First-principles data

compound	space group	theory	Debye temperature from elastic constants [K]
lead calcium fluoride (PbCaF4)	R-3m, rhombohedral	GGA-PBEsol	295.8